Calculated properties

Cd6Se5Te [No. 146]; PET-OMAD-S (machine-learned potential); cell volume per atom: 29.1 A^3/atom
ordered Cd0.2Mg0.8S [No. 156]; PBEsol; harmonic average of the effective mass of holes over crystal directions: 0.636 mₑ
AlBNAs [No. 187]; PBE+D3(BJ); density ρ: 3.227 g/cm³; average distance from each atom to its closest neighbor: 1.880 Å; lattice constant a: 3.257 Å; lattice constant c: 7.100 Å; average distance from the Al site to its 3 nearest neighbors: 1.880 Å
NiTaSi [No. 216]; r2SCAN (remark: without LO-TO splitting); top zone-centre optical mode: 306 cm^-1
Cr4C3N [No. 221]; r2SCAN (remark: not the ground state; doubtful); cell volume per atom: 8.9 A^3/atom
Pt3PdTi4Si4 [No. 215]; PBEsol; effective mass of electrons: 0.51 mₑ
LiCsH4SO5 [No. 8]; HSE06@PBE; theoretical VBM–CBM gap: 5.73 eV
TiFe2PbO6 [No. 146], (0001) plane strained biaxially by -0.5%; PBEsol; theoretical direct gap Eg,dir: 0.768 eV
FeLi2Na4O4 [No. 137]; PBE+U; lattice constant a: 7.251 Å; lattice constant c: 5.124 Å
TaSi3C2Ge2 [No. 6], at 20 GPa; LAK; density of states N(E) averaged over approximately EF ± 0.2 eV: 0.214 states/eV per atom
Ge7Si3 [R3m], -0.8% biaxial strain in the (10-10) plane; Tersoff (force field); E(ε) − E(0): 1.612 meV atom⁻¹; mean in-plane stress (negative in compression): -1.496 GPa
CaF2-type nickel disilicide, uniaxially strained by +1.2% along [001]; PET-OMat-S (machine-learned potential) (remark: without LO-TO splitting); top zone-centre optical mode: 300 cm^-1